Relaxed structures from a DFT study of Si on C's site near the interface of nitrided SiO2 on the polar faces of 4H-SiC

They can include metastable forms and reference structures, such as a clean host or a free molecule. Learned potentials proposed many of the starting structures, and made any amorphous part.

A periodic cell (C82H3N13O62Si123, charge +1, net moment 1 μB), relaxed in HSE06:
283
Lattice="11.0972 0 0 -0.4268 11.089 0 -0.4669 -0.38 26.8402" pbc="T T T"
Si 4.996 7.958 0.326
C 7.989 0.748 0.572
C 3.193 7.319 0.557
C 2.035 2.095 0.719
Si 5.873 4.919 0.734
C 0.153 7.978 0.689
N 5.396 9.639 0.711
C 10.121 2.982 0.833
N 5.016 1.431 0.925
N 4.214 4.34 0.936
C 1.205 5.094 0.892
N 8.36 8.821 0.923
N 2.445 10.282 0.937
N 10.541 11.001 0.926
N 9.178 5.868 1.042
N 7.08 3.675 1.071
C 6.107 6.811 1.232
Si 9.734 1.172 1.342
Si 1.96 8.584 1.315
Si 10.038 9.323 1.34
Si 7.112 10.049 1.266
Si 4.13 10.809 1.332
Si 1.574 0.358 1.378
Si 6.68 1.948 1.398
Si 3.777 2.633 1.37
Si 2.958 5.549 1.435
Si 0.764 3.361 1.45
Si 8.768 4.179 1.493
Si -0.19 6.279 1.491
Si 7.999 7.151 1.507
Si 5.205 7.58 2.855
C 9.713 1.16 3.237
C 1.958 8.505 3.206
C 10.135 9.26 3.239
C 7.182 10.073 3.194
C 4.167 10.772 3.214
C 1.595 0.39 3.259
C 6.745 1.827 3.264
C 3.73 2.607 3.258
C 0.755 3.326 3.31
C 8.864 4.094 3.342
C 2.872 5.515 3.303
C -0.079 6.286 3.335
C 8.107 7.055 3.36
C 5.925 4.722 3.556
Si 3.656 9.069 3.781
Si 6.308 0.128 3.895
Si 3.302 0.887 3.885
Si 0.318 1.613 3.907
Si 8.432 2.36 3.923
Si 5.459 3.01 3.925
Si 2.447 3.807 3.93
Si 1.621 6.777 3.916
Si 0.724 9.755 3.884
Si 8.874 10.527 3.867
Si 10.578 4.562 3.952
Si 7.618 5.332 3.988
Si 4.559 5.841 4.023
Si 9.775 7.541 3.955
Si 6.936 8.36 3.975
C 3.752 8.987 5.713
C 6.307 0.127 5.79
C 3.319 0.867 5.778
C 0.326 1.606 5.793
C 8.437 2.351 5.808
C 5.457 3.067 5.819
C 2.471 3.825 5.81
C 10.579 4.569 5.825
C 1.621 6.782 5.803
C 9.737 7.54 5.829
C 6.756 8.29 5.838
C 0.759 9.736 5.776
C 8.864 10.484 5.77
C 7.595 5.329 5.86
C 4.597 6.033 5.87
Si 1.61 0.368 6.405
Si 9.717 1.112 6.416
Si 6.736 1.847 6.441
Si 3.75 2.588 6.428
Si 0.76 3.33 6.43
Si 8.867 4.081 6.439
Si -0.091 6.301 6.436
Si 5.029 7.776 6.409
Si 2.042 8.506 6.411
Si 10.152 9.263 6.433
Si 7.166 10.009 6.448
Si 4.171 10.718 6.401
Si 5.887 4.801 6.459
Si 2.889 5.548 6.454
Si 8.032 7.049 6.468
C 1.611 0.362 8.282
C 9.716 1.103 8.289
C 6.733 1.856 8.323
C 3.755 2.597 8.3
C 0.76 3.333 8.305
C 8.856 4.085 8.303
C 5.876 4.811 8.335
C 2.896 5.555 8.318
C -0.104 6.305 8.304
C 8.014 7.044 8.343
C 5.017 7.777 8.304
C 2.037 8.509 8.31
C 10.148 9.263 8.319
C 7.156 10 8.326
C 4.163 10.717 8.299
Si -0.089 -0.104 8.948
Si 5.021 1.358 8.944
Si 2.058 2.074 8.899
Si 10.118 2.834 8.886
Si 1.185 5.091 8.912
Si 8.014 0.63 8.957
Si 7.159 3.587 8.958
Si 4.168 4.32 8.964
Si 9.297 5.801 8.957
Si 6.296 6.544 8.955
Si 3.314 7.277 8.961
Si 0.321 8.021 8.959
Si 8.441 8.774 8.96
Si 5.444 9.491 8.952
Si 2.455 10.232 8.955
C 10.105 2.833 10.729
C -0.088 -0.096 10.848
C 8.011 0.634 10.846
C 5.012 1.362 10.836
C 2.065 2.065 10.755
C 7.16 3.595 10.845
C 1.183 5.106 10.765
C 9.293 5.799 10.85
C 6.293 6.545 10.845
C 8.437 8.781 10.845
C 5.434 9.482 10.848
C 4.166 4.326 10.864
C 3.299 7.27 10.864
C 0.301 8.018 10.864
C 2.444 10.227 10.863
Si 0.752 3.332 11.156
Si 8.009 7.048 11.444
Si 1.61 0.393 11.509
Si 9.73 1.143 11.452
Si 6.719 1.871 11.451
Si 3.724 2.598 11.468
Si 8.887 4.063 11.455
Si 5.884 4.821 11.486
Si 2.862 5.54 11.497
Si -0.101 6.277 11.502
Si 5.004 7.751 11.499
Si 2.005 8.495 11.49
Si 10.139 9.282 11.485
Si 7.139 10 11.464
Si 4.159 10.723 11.465
C 0.749 3.328 12.878
C 9.743 1.172 13.348
C 6.698 1.885 13.316
C 8.012 7.06 13.304
C 7.123 10.01 13.346
C 3.703 2.612 13.371
C 8.918 4.052 13.37
C 5.918 4.832 13.396
C 2.837 5.503 13.428
C -0.116 6.254 13.45
C 4.982 7.722 13.416
C 1.981 8.485 13.373
C 10.126 9.316 13.391
C 4.151 10.71 13.351
C 1.606 0.417 13.491
Si 6.268 0.161 13.947
Si 0.375 1.841 13.901
Si 8.421 2.359 13.935
Si 2.227 3.736 13.889
Si -0.357 4.383 13.907
Si 7.674 5.334 13.927
Si 3.696 8.981 13.931
Si 3.347 0.888 13.999
Si 5.435 3.128 13.992
Si 9.689 7.587 13.961
Si 6.712 8.264 13.973
Si 8.815 10.557 13.955
Si 4.562 5.962 14.052
Si 1.578 6.733 14.083
Si 0.732 9.745 14.069
C 0.754 3.302 15.19
O 7.944 5.471 15.541
H 6.721 8.26 15.452
O 3.646 0.967 15.62
O 8.397 2.194 15.572
O 3.494 8.935 15.552
O 8.555 10.745 15.589
N 6.308 0.413 15.688
O 4.543 5.672 15.689
N 9.504 7.794 15.672
N 5.38 3.105 15.752
N 0.746 9.431 15.814
N 1.63 6.798 15.863
Si 7.925 0.761 16.197
Si 5.06 1.464 16.28
H 0.741 3.274 16.278
Si 2.136 8.438 16.286
Si 8.973 6.343 16.432
Si 5.005 4.496 16.726
O 10.341 5.46 16.689
Si -0.614 8.792 16.695
Si 0.594 6.266 17.162
O 6.096 5.2 17.708
O 8.198 6.792 17.749
O 0.022 7.692 17.719
O 7.901 0.885 17.778
O 3.916 3.924 17.829
O 2.591 8.433 17.815
O 9.801 9.719 17.832
O 4.884 1.5 17.891
Si 6.841 6.379 18.509
O 1.108 5.669 18.605
Si 3.981 2.572 18.727
O 5.932 7.706 18.704
O 0.238 0.698 18.878
O 2.493 2 18.962
Si 9.993 10.49 19.229
Si 7.599 0.388 19.273
Si 2.443 8.876 19.341
O 2.034 10.437 19.349
O 5.989 10.364 19.325
Si 1.7 0.758 19.575
Si 5.502 8.866 19.748
O 8.964 -0.28 19.776
O 7.378 5.842 19.929
Si 0.609 6.432 19.983
O 3.912 8.799 20.005
O 10.069 6.255 20.115
O 1.385 7.875 20.064
O 7.395 1.719 20.165
O 4.635 2.743 20.187
O -0.402 9.841 20.583
Si 8.74 5.535 20.732
O 8.853 3.91 20.844
O 1.437 0.868 21.187
O 6.196 8.507 21.163
Si 7.873 2.72 21.35
O 1.102 5.736 21.365
Si 5.079 2.548 21.714
Si 0.195 10.701 21.839
O 6.478 3.348 21.934
O 5.399 1.025 22.188
O 8.475 6.091 22.225
O 7.574 10.508 22.174
O 8.64 1.897 22.522
Si 6.631 9.258 22.503
O 3.853 3.019 22.651
O 10.518 0.098 22.781
O 1.232 9.919 22.825
Si 8.967 0.392 23.018
Si 1.194 5.774 22.954
O 5.348 9.786 23.338
O 1.595 4.273 23.372
O 2.389 6.813 23.42
O 7.442 8.233 23.417
Si 7.664 6.653 23.47
Si 5.284 0.215 23.581
O 6.188 5.965 23.636
Si 2.968 3.6 23.844
O -0.123 6.217 23.778
O 3.731 0.166 23.949
Si 2.015 10.338 24.179
O 3.867 4.811 24.433
O 8.622 0.068 24.585
O 6.135 0.884 24.805
Si 5.168 5.629 24.801
O 8.513 6.422 24.804
Si 2.807 7.42 24.827
O 2.559 8.985 24.899
O 2.55 2.542 24.986
Si 10.048 6.071 25.112
O 1.502 0.11 25.164
O -0.104 2.135 25.243
O 4.477 7.163 25.335
O 8.242 2.414 25.39
Si 7.598 0.903 25.536
O 10.002 4.488 25.485
Si 1.383 1.645 25.687
Si 9.715 2.936 25.856
O 5.84 4.875 26.016
O 2.15 6.648 26.08
O -0.474 7.213 26.14
H 0.769 4.705 26.643

A periodic cell (C82H3N13O62Si123, charge +1, net moment 1 μB), relaxed in HSE06:
283
Lattice="11.0972 0 0 -0.4268 11.089 0 -0.4669 -0.38 26.8402" pbc="T T T"
C 8.004 0.726 0.55
C 3.234 7.274 0.531
C 6.381 6.481 0.592
C 2.033 2.066 0.722
C 0.19 7.957 0.679
N 5.428 9.64 0.742
C 10.135 2.954 0.805
Si 5.038 7.869 0.788
N 5.012 1.397 0.941
C 1.214 5.064 0.875
N 8.376 8.805 0.893
N 10.55 10.982 0.919
N 7.1 3.615 0.991
N 4.194 4.287 0.981
N 9.253 5.83 1.017
N 2.459 10.261 0.95
Si 7.119 10.041 1.234
Si 9.739 1.155 1.317
Si 1.995 8.559 1.294
Si 10.047 9.303 1.309
Si 4.148 10.778 1.335
Si 1.58 0.335 1.369
Si 6.692 1.913 1.36
Si 3.759 2.595 1.371
Si 0.765 3.337 1.434
Si 8.78 4.144 1.441
Si 5.84 4.783 1.42
Si 2.95 5.516 1.412
Si 8.052 7.09 1.375
Si -0.158 6.255 1.471
Si 5.009 7.729 3.017
C 9.7 1.161 3.221
C 1.963 8.493 3.215
C 10.117 9.25 3.22
C 7.177 10.096 3.179
C 4.152 10.77 3.243
C 1.582 0.382 3.261
C 6.721 1.853 3.251
C 3.71 2.603 3.268
C 0.729 3.324 3.3
C 8.829 4.099 3.31
C 5.869 4.792 3.301
C 2.827 5.511 3.295
C -0.111 6.287 3.324
C 8.012 7.053 3.267
Si 6.293 0.154 3.9
Si 3.277 0.902 3.904
Si 0.297 1.613 3.898
Si 8.413 2.365 3.902
Si 5.436 3.063 3.908
Si 2.414 3.804 3.925
Si 10.544 4.562 3.933
Si 7.556 5.336 3.938
Si 1.586 6.775 3.927
Si 9.716 7.538 3.912
Si 6.9 8.405 3.941
Si 0.694 9.756 3.885
Si 8.863 10.536 3.855
Si 4.498 5.845 4.016
Si 3.539 9.177 3.971
C 6.279 0.139 5.795
C 3.292 0.877 5.792
C 0.302 1.608 5.786
C 8.414 2.356 5.792
C 5.435 3.091 5.795
C 2.441 3.831 5.806
C 10.548 4.571 5.809
C 7.553 5.333 5.815
C 1.591 6.791 5.812
C 9.691 7.539 5.796
C 6.725 8.301 5.812
C 3.69 9.027 5.815
C 0.726 9.737 5.776
C 8.839 10.491 5.76
C 4.566 6.03 5.856
Si 1.581 0.374 6.41
Si 9.692 1.118 6.408
Si 6.713 1.864 6.432
Si 3.728 2.605 6.424
Si 0.731 3.335 6.423
Si 8.833 4.089 6.418
Si -0.129 6.303 6.423
Si 7.992 7.048 6.447
Si 5.001 7.78 6.415
Si 10.114 9.262 6.421
Si 7.14 10.018 6.442
Si 4.147 10.752 6.447
Si 5.861 4.809 6.457
Si 2.858 5.551 6.456
Si 1.988 8.51 6.457
C 1.585 0.367 8.283
C 9.69 1.108 8.28
C 6.708 1.866 8.315
C 3.734 2.607 8.296
C 0.735 3.339 8.298
C 8.827 4.093 8.286
C 5.852 4.819 8.33
C 2.871 5.561 8.317
C -0.135 6.312 8.294
C 7.985 7.047 8.326
C 4.992 7.781 8.304
C 2.001 8.513 8.337
C 10.119 9.264 8.309
C 7.13 10.004 8.319
C 4.141 10.735 8.326
Si -0.116 -0.101 8.944
Si 2.035 2.082 8.896
Si 10.092 2.841 8.876
Si 1.157 5.097 8.907
Si 9.269 5.805 8.948
Si 7.989 0.637 8.951
Si 5 1.374 8.955
Si 7.136 3.594 8.954
Si 4.144 4.328 8.965
Si 6.273 6.549 8.955
Si 3.288 7.281 8.968
Si 0.287 8.023 8.967
Si 8.414 8.777 8.954
Si 5.422 9.498 8.958
Si 2.428 10.241 8.968
C 10.084 2.838 10.719
C -0.109 -0.093 10.843
C 7.989 0.639 10.839
C 4.993 1.371 10.841
C 2.046 2.07 10.751
C 7.14 3.6 10.839
C 1.162 5.111 10.759
C 9.272 5.803 10.841
C 6.274 6.549 10.843
C 8.415 8.784 10.838
C 5.413 9.486 10.85
C 4.147 4.331 10.864
C 3.28 7.273 10.866
C 0.277 8.02 10.866
C 2.422 10.233 10.87
Si 0.731 3.337 11.152
Si 9.71 1.148 11.446
Si 8.867 4.066 11.45
Si 7.99 7.051 11.443
Si 1.589 0.399 11.512
Si 6.7 1.877 11.451
Si 3.703 2.604 11.472
Si 5.865 4.825 11.488
Si 2.843 5.543 11.499
Si -0.123 6.279 11.501
Si 4.985 7.754 11.503
Si 1.984 8.498 11.492
Si 10.118 9.285 11.485
Si 7.119 10.004 11.462
Si 4.14 10.73 11.469
C 0.733 3.331 12.873
C 9.728 1.175 13.339
C 6.683 1.888 13.314
C 7.998 7.063 13.302
C 7.108 10.012 13.342
C 3.686 2.616 13.373
C 8.904 4.053 13.361
C 5.905 4.835 13.396
C 2.822 5.505 13.427
C -0.13 6.255 13.445
C 4.967 7.723 13.417
C 1.967 8.488 13.371
C 10.111 9.317 13.387
C 4.136 10.715 13.352
C 1.591 0.42 13.492
Si 6.255 0.165 13.948
Si 0.358 1.843 13.898
Si 8.406 2.361 13.931
Si 2.209 3.738 13.888
Si -0.373 4.385 13.903
Si 7.664 5.336 13.926
Si 3.682 8.985 13.931
Si 8.801 10.558 13.949
Si 3.334 0.892 14.006
Si 5.42 3.131 13.994
Si 9.677 7.587 13.959
Si 6.699 8.267 13.973
Si 4.549 5.962 14.058
Si 1.566 6.736 14.083
Si 0.718 9.746 14.071
C 0.735 3.302 15.185
O 7.957 5.462 15.535
H 6.712 8.264 15.452
O 3.484 8.944 15.55
O 3.64 0.971 15.626
O 8.389 2.194 15.566
O 8.547 10.744 15.58
N 6.3 0.416 15.687
O 4.539 5.67 15.693
N 9.505 7.785 15.668
N 5.372 3.106 15.751
N 0.738 9.43 15.811
N 1.633 6.801 15.855
Si 7.92 0.759 16.193
Si 5.055 1.467 16.289
H 0.721 3.274 16.273
Si 2.131 8.441 16.288
Si 8.989 6.329 16.429
Si 5.008 4.495 16.734
O 10.36 5.451 16.686
Si -0.615 8.78 16.695
Si 0.611 6.26 17.165
O 6.12 5.185 17.7
O 8.221 6.779 17.745
O 0.034 7.685 17.715
O 7.911 0.873 17.771
O 3.928 3.927 17.842
O 2.587 8.434 17.814
O 9.786 9.7 17.824
O 4.901 1.511 17.901
Si 6.873 6.353 18.514
O 1.162 5.654 18.586
O 5.96 7.677 18.701
O 0.277 0.663 18.837
Si 3.999 2.578 18.75
O 2.516 1.985 18.964
Si 10.015 10.475 19.216
Si 7.621 0.374 19.268
O 6.023 10.339 19.313
Si 2.465 8.854 19.351
O 2.063 10.418 19.379
Si 1.721 0.741 19.57
Si 5.53 8.842 19.739
O 8.996 -0.267 19.773
O 7.436 5.803 19.916
Si 0.68 6.372 19.998
O 3.942 8.775 19.987
O 7.415 1.712 20.146
O 10.143 6.201 20.086
O 1.43 7.829 20.078
O 4.634 2.767 20.215
O -0.378 9.821 20.562
Si 8.808 5.505 20.714
O 8.917 3.88 20.834
O 1.422 0.87 21.171
O 6.216 8.475 21.15
Si 7.92 2.7 21.332
O 1.176 5.647 21.368
Si 5.131 2.576 21.732
Si 0.211 10.684 21.824
O 6.543 3.354 21.908
O 5.434 1.04 22.173
O 8.585 6.115 22.186
O 7.596 10.463 22.157
O 8.67 1.857 22.498
Si 6.634 9.226 22.496
O 3.976 3.077 22.731
O 10.533 0.053 22.776
O 1.262 9.919 22.797
Si 8.982 0.35 22.998
Si 1.315 5.766 22.961
O 5.354 9.791 23.302
Si 7.737 6.622 23.433
O 2.448 6.862 23.367
O 7.418 8.189 23.412
O 1.827 4.347 23.508
Si 5.297 0.216 23.556
O 6.331 5.812 23.567
O -0.031 6.166 23.761
O 3.743 0.178 23.913
Si 3.174 3.631 23.999
Si 2.034 10.338 24.158
O 8.633 0.038 24.568
O 4.198 4.655 24.73
O 6.149 0.876 24.79
Si 5.312 5.808 24.801
O 8.628 6.473 24.753
Si 2.936 7.465 24.767
O 2.538 9.003 24.902
O 4.544 7.251 24.969
O 1.522 0.117 25.143
O 2.641 2.529 25.057
Si 10.13 6.058 25.078
O -0.051 2.15 25.225
O 8.279 2.39 25.358
Si 7.614 0.887 25.507
O 10.021 4.478 25.466
Si 1.428 1.644 25.678
Si 9.747 2.924 25.822
O 2.302 6.649 26.033
O 6.244 5.677 26.118
O -0.383 7.178 26.134
H 0.775 4.684 26.626

A periodic cell (C82H3N13O62Si123), relaxed in HSE06:
283
Lattice="11.0972 0 0 -0.4268 11.089 0 -0.4669 -0.38 26.8402" pbc="T T T"
C 3.241 7.28 0.545
C 8.006 0.722 0.555
C 6.378 6.487 0.608
C 2.036 2.067 0.728
C 0.191 7.956 0.69
C 10.139 2.951 0.811
Si 5.038 7.866 0.847
N 5.425 9.643 0.753
N 5.014 1.405 0.941
C 1.22 5.065 0.879
N 8.375 8.801 0.897
N 10.549 10.98 0.922
N 7.107 3.613 0.991
N 4.199 4.292 0.983
N 9.259 5.825 1.016
N 2.457 10.263 0.953
Si 9.741 1.15 1.326
Si 1.992 8.561 1.318
Si 10.043 9.301 1.323
Si 7.113 10.033 1.25
Si 1.581 0.333 1.382
Si 6.692 1.913 1.368
Si 3.764 2.602 1.383
Si 0.77 3.34 1.441
Si 8.784 4.142 1.448
Si 5.846 4.784 1.435
Si 2.957 5.525 1.423
Si 8.054 7.085 1.392
Si 4.147 10.782 1.358
Si -0.153 6.254 1.481
Si 4.987 7.754 3.06
C 9.698 1.157 3.227
C 1.917 8.519 3.226
C 10.101 9.256 3.229
C 7.168 10.084 3.186
C 1.575 0.39 3.268
C 6.724 1.839 3.256
C 3.707 2.616 3.275
C 0.734 3.327 3.305
C 8.838 4.092 3.315
C 5.884 4.76 3.312
C 2.841 5.526 3.301
C -0.096 6.285 3.331
C 8.048 7.04 3.278
C 4.128 10.806 3.253
Si 6.279 0.138 3.893
Si 3.278 0.911 3.9
Si 0.298 1.614 3.899
Si 8.413 2.359 3.902
Si 5.444 3.053 3.907
Si 2.423 3.82 3.923
Si 10.551 4.564 3.934
Si 7.565 5.328 3.935
Si 1.599 6.792 3.921
Si 9.726 7.532 3.912
Si 6.899 8.363 3.923
Si 3.556 9.155 3.927
Si 0.682 9.754 3.881
Si 8.848 10.527 3.855
Si 4.54 5.848 3.998
C 6.275 0.134 5.796
C 3.288 0.883 5.796
C 0.299 1.612 5.79
C 8.413 2.355 5.795
C 5.436 3.087 5.8
C 2.442 3.835 5.809
C 10.55 4.573 5.813
C 7.557 5.33 5.818
C 1.596 6.796 5.814
C 9.696 7.539 5.801
C 6.729 8.293 5.812
C 3.686 9.03 5.815
C 0.721 9.743 5.781
C 8.836 10.491 5.764
C 4.574 6.026 5.854
Si 1.58 0.375 6.404
Si 9.691 1.116 6.404
Si 6.71 1.857 6.427
Si 3.727 2.605 6.42
Si 0.733 3.337 6.419
Si 8.834 4.088 6.414
Si 2.866 5.556 6.446
Si -0.123 6.307 6.419
Si 7.993 7.05 6.441
Si 4.995 7.786 6.397
Si 1.995 8.521 6.446
Si 10.114 9.264 6.418
Si 7.136 10.01 6.432
Si 4.137 10.745 6.436
Si 5.861 4.809 6.452
C 1.584 0.368 8.285
C 9.69 1.108 8.282
C 6.708 1.865 8.316
C 3.734 2.608 8.298
C 0.736 3.34 8.3
C 8.829 4.091 8.287
C 5.854 4.818 8.331
C 2.872 5.563 8.316
C -0.133 6.312 8.296
C 7.986 7.045 8.328
C 4.992 7.781 8.302
C 1.999 8.515 8.337
C 10.117 9.264 8.312
C 7.129 10.003 8.319
C 4.139 10.736 8.327
Si -0.116 -0.102 8.939
Si 7.988 0.635 8.945
Si 4.999 1.373 8.949
Si 2.035 2.082 8.892
Si 10.093 2.84 8.872
Si 7.136 3.593 8.948
Si 1.16 5.099 8.902
Si 9.27 5.805 8.942
Si 6.272 6.551 8.947
Si 8.413 8.776 8.948
Si 5.419 9.497 8.949
Si 4.144 4.329 8.959
Si 3.289 7.284 8.96
Si 0.288 8.024 8.961
Si 2.428 10.241 8.962
C 10.084 2.838 10.719
C -0.109 -0.093 10.843
C 7.989 0.638 10.839
C 4.993 1.371 10.841
C 2.046 2.07 10.751
C 7.14 3.6 10.839
C 1.163 5.111 10.759
C 9.272 5.803 10.841
C 6.274 6.549 10.842
C 8.414 8.783 10.838
C 5.413 9.486 10.849
C 4.147 4.332 10.863
C 3.28 7.274 10.865
C 0.276 8.02 10.867
C 2.422 10.233 10.87
Si 0.732 3.337 11.147
Si 9.709 1.147 11.441
Si 6.7 1.877 11.446
Si 8.867 4.066 11.444
Si 7.99 7.051 11.437
Si 1.589 0.399 11.506
Si 3.704 2.604 11.466
Si 5.865 4.825 11.482
Si 2.844 5.544 11.493
Si -0.122 6.279 11.495
Si 4.985 7.754 11.496
Si 1.984 8.498 11.488
Si 10.117 9.285 11.48
Si 7.118 10.003 11.456
Si 4.139 10.729 11.463
C 0.733 3.33 12.87
C 9.727 1.175 13.338
C 6.683 1.888 13.313
C 7.998 7.062 13.3
C 7.108 10.012 13.341
C 3.686 2.616 13.373
C 8.903 4.053 13.36
C 5.905 4.835 13.395
C 2.822 5.505 13.427
C -0.13 6.254 13.445
C 4.967 7.723 13.416
C 1.966 8.487 13.371
C 10.111 9.317 13.387
C 4.136 10.714 13.352
C 1.59 0.42 13.492
Si 6.254 0.164 13.944
Si 0.358 1.843 13.894
Si 8.406 2.361 13.927
Si 2.209 3.739 13.884
Si -0.373 4.385 13.898
Si 7.664 5.335 13.922
Si 3.682 8.985 13.928
Si 8.801 10.558 13.945
Si 3.333 0.892 14.003
Si 5.42 3.131 13.99
Si 9.677 7.587 13.955
Si 6.698 8.267 13.968
Si 4.549 5.963 14.054
Si 1.565 6.736 14.079
Si 0.718 9.746 14.067
C 0.735 3.303 15.183
H 6.713 8.263 15.448
O 7.957 5.462 15.534
O 3.485 8.942 15.549
O 3.639 0.972 15.625
O 8.387 2.194 15.565
O 8.547 10.743 15.578
N 6.299 0.415 15.685
N 5.372 3.105 15.75
O 4.54 5.671 15.693
N 9.507 7.784 15.667
N 0.738 9.43 15.811
N 1.631 6.8 15.856
Si 7.919 0.759 16.188
Si 5.055 1.467 16.284
H 0.72 3.275 16.271
Si 2.13 8.44 16.284
Si 8.988 6.33 16.426
Si 5.008 4.494 16.73
O 10.356 5.452 16.693
Si -0.615 8.779 16.692
Si 0.609 6.261 17.166
O 6.119 5.184 17.699
O 8.217 6.782 17.742
O 0.032 7.686 17.716
O 7.91 0.871 17.767
O 3.928 3.926 17.841
O 2.585 8.434 17.812
O 9.787 9.699 17.823
O 4.901 1.51 17.898
Si 6.872 6.353 18.512
O 1.16 5.656 18.59
Si 3.998 2.576 18.747
O 5.956 7.676 18.7
O 0.274 0.665 18.833
O 2.514 1.984 18.955
Si 10.013 10.476 19.215
Si 7.619 0.374 19.264
Si 2.461 8.855 19.349
O 6.021 10.338 19.308
O 2.06 10.419 19.375
Si 1.718 0.743 19.566
Si 5.528 8.842 19.739
O 8.994 -0.268 19.768
O 7.435 5.802 19.913
Si 0.677 6.372 20.003
O 3.939 8.777 19.983
O 7.413 1.712 20.139
O 10.138 6.2 20.084
O 1.426 7.831 20.077
O 4.628 2.76 20.214
O -0.378 9.828 20.562
Si 8.805 5.504 20.717
O 8.914 3.878 20.831
O 6.213 8.476 21.148
O 1.42 0.876 21.166
Si 7.915 2.699 21.329
O 1.168 5.651 21.373
Si 5.126 2.577 21.734
Si 0.21 10.692 21.827
O 6.538 3.359 21.895
O 5.441 1.044 22.174
O 8.581 6.113 22.186
O 7.604 10.452 22.155
O 8.659 1.852 22.494
Si 6.634 9.222 22.499
O 3.971 3.078 22.728
O 10.53 0.064 22.771
O 1.263 9.928 22.794
Si 8.977 0.348 23.004
Si 1.307 5.769 22.971
O 5.355 9.796 23.296
Si 7.735 6.611 23.442
O 2.429 6.872 23.371
O 7.411 8.178 23.409
O 1.829 4.348 23.504
Si 5.301 0.221 23.561
O 6.339 5.79 23.574
O -0.043 6.158 23.764
O 3.743 0.186 23.901
Si 3.173 3.633 24.005
Si 2.038 10.344 24.16
O 8.626 0.03 24.567
O 4.2 4.652 24.728
O 6.154 0.876 24.79
Si 5.313 5.808 24.808
O 8.63 6.473 24.756
Si 2.941 7.468 24.77
O 4.548 7.252 24.917
O 2.55 9.01 24.891
O 1.524 0.122 25.138
O 2.64 2.526 25.053
Si 10.129 6.053 25.094
O -0.048 2.149 25.227
O 8.288 2.379 25.356
Si 7.616 0.881 25.523
O 10.019 4.471 25.464
Si 1.43 1.645 25.691
Si 9.75 2.919 25.834
O 2.313 6.66 26.037
O 6.238 5.686 26.125
O -0.384 7.177 26.138
H 0.784 4.686 26.631
